Compound & Symmetry & Case & lab value & Method & Remark & ω_max(Γ) [cm-1] \\
\hline
orthorhombic MoCo2 & Immm, No. 71 & +1% biaxial strain parallel to (001) & - & r2SCAN & without LO-TO splitting & 254 \\
rhombohedral Ti3Si4C7 & R3m, No. 160 & +2% biaxial strain parallel to (10-10) & - & r2SCAN & without LO-TO splitting & 832 \\
cubic RhSn2 & Fm-3m, No. 225 & +1% biaxial strain parallel to (001) & - & rev-vdW-DF2 & without LO-TO splitting & 139 \\
V3Ta2MoC6 & P4mm & - & - & SevenNet-0 (machine-learned potential) & without LO-TO splitting & 624 \\
rock salt PbSe & - & applied [001]–[110] shear of +3.6% & unstrained PbSe (Fm-3m): zone-centre TO phonon = 5.4 meV (far-infrared reflection) & r2SCAN & without LO-TO splitting & 41 \\
HfSi3C4 & Amm2 & on the lattice of TiSi3C4 & - & PET-OMAD-S (machine-learned potential) & without LO-TO splitting & 879 \\
monoclinic CdIn2Te2Se2 & C2, No. 5 & - & - & PET-OMat-S (machine-learned potential) & without LO-TO splitting & 186 \\
trigonal Ga3AlP2Sb2 & P3m1, No. 156 & +2% [11-20] uniaxial strain & - & r2SCAN & without LO-TO splitting & 425 \\